| Crystal | System | Functional | Remark | Result |
|---|---|---|---|---|
| H-transfer step from adsorbed HCO to the Rh(100) surface, HCO* → CO* + H* | - | RPBE//rev-vdW-DF2 | - | activation barrier from the adsorbed reactant 0.50 eV |
| step HCOOH* → CHOH* + O* on DMBD-precovered Ru(101̄5) (1.2 DMBD/nm²) | 1.69 nm² cell, dmbd: 2,3-dimethylbutadiene | RPBE//rev-vdW-DF2 | an adsorbed state may be short-lived | activation barrier from the adsorbed reactant 0.74 eV |
| reaction AlCpI2* → AlCpI* + I* on Al-terminated NiAl(100) | - | optB88-vdW//rev-vdW-DF2 | the same calculation in rev-vdW-DF2 missed its lab check; an adsorbate's ring lies on the surface, and has nearly left its metal | activation barrier from the adsorbed reactant 0.11 eV |
| Ir(CH₂CHCH₂)₃* → Ir(CH₂CHCH₂)₂(CH₂CHCH)* + H* on Ir(111) precovered with 7.4 O/nm² | surface cell area 1.61 nm² | rev-vdW-DF2 | this method missed its lab check on clean surfaces' barriers; the barrier may be too low, as DFT didn't follow the whole path | activation barrier from the adsorbed reactant 0.88 eV |
| surface reaction N(CH₃)₂(a) → CH₃NCH₂(a) + H(a) on the Al termination of Al₃Ta(110) in the presence of 17.2 preadsorbed Al atoms per nm² | surface cell area 1.4 nm² | optB88-vdW//rev-vdW-DF2 | the same calculation in rev-vdW-DF2 missed its lab check on clean surfaces' barriers; the barrier may be too high, as the path starts above the reactants' lowest state; the saddle has no imaginary mode on a rigid slab | activation barrier from the adsorbed reactant 1.72 eV; energy of the transition state less that on the clean surface, both relative to the gas 0.41 eV |
| the reaction SiFI2* → SiFI* + I* on Si/Ti-terminated C54-TiSi2(131) (axes a < b < c) | - | optB88-vdW//rev-vdW-DF2 | the same calculation in rev-vdW-DF2 missed its lab check | activation barrier from the adsorbed reactant 0.04 eV |
| SiCl₄* → SiCl₃* + Cl* on Si-terminated tetragonal MoSi₂(112) with 16.9 preadsorbed Si atoms/nm² | surface cell area 1.24 nm² | RPBE//rev-vdW-DF2 | the surface itself rearranges; the layer rearranges into a lower form than its reference; the layer has a lower arrangement that the search missed; counts from the reactant's rearranged layer; DFT didn't follow the whole path; the reactant is unbound in this method, so this means little | activation barrier from the adsorbed reactant 0.29 eV |
| elementary step SiH₃N(C(CH₃)(NCH(CH₃)₂))(CH(CH₃)₂)* → SiH₃* + iPr-AMD* over Co(0001) | iPr-amd: N,N'-diisopropylacetamidinate | r2SCAN+rVV10//rev-vdW-DF2 | the same calculation in rev-vdW-DF2 missed its lab check; a lower, chelated state may have been missed; the path may rise further; it probably has a faster way to split; only an estimate, as no saddle converged; further bonds break past the saddle | activation barrier from the adsorbed reactant 0.24 eV |
| decomposition of surface-bound Nb(CH₃)₃Cl₂ to surface-bound Nb(CH₂)(CH₃)₂Cl₂ and H on Si-terminated NbSi₂(101̄2) bearing an H precoverage of 9.8 per nm² | surface cell area 1.53 nm² | optB88-vdW//rev-vdW-DF2 | the same calculation in rev-vdW-DF2 missed its lab check on clean surfaces' barriers; the layer rearranges into a higher form than its reference, and a lower one may exist; the surface itself rearranges | activation barrier from the adsorbed reactant 0.58 eV |
| WCl₅* dissociation into WCl₄* and Cl* on the Si-terminated (112) surface of tetragonal WSi₂ with 5.6 preadsorbed I atoms per nm² | surface cell area 1.24 nm² | r2SCAN+rVV10//rev-vdW-DF2 | the same calculation in rev-vdW-DF2 missed its lab check on clean surfaces' barriers; the surface itself rearranges; the layer rearranges into a higher form than its reference, and a lower one may exist; the layer has a lower arrangement that the search missed; may include a further rebuilding of the surface | activation barrier from the adsorbed reactant 0.28 eV |
| the reaction Ni(iPr-dad)2* → Ni(iPr-dad)* + iPr-dad* on Ni/Si-terminated NiSi(111) precovered with 3.9 Cl per nm² | 1.54 nm² cell, iPr-dad: 1,4-diisopropyl-1,4-diazabutadiene | RPBE//rev-vdW-DF2 | includes a transfer of charge that depends on the cell, and is probably overstated; the search may have missed a lower arrangement of the layer; the reactant is unbound in this method, so this means little | activation barrier from the adsorbed reactant 1.69 eV |
| reaction MoHCp(CO)3* → MoHCp(CO)2* + CO* on Mo(110) precovered with 9.1 NH per nm² | surface cell area 1.75 nm² | r2SCAN+rVV10//rev-vdW-DF2 | the same calculation in rev-vdW-DF2 missed its lab check on clean surfaces' barriers; an adsorbed state may be short-lived; it may split as it lands; the layer has a lower arrangement that the search missed | activation barrier from the adsorbed reactant 0.31 eV |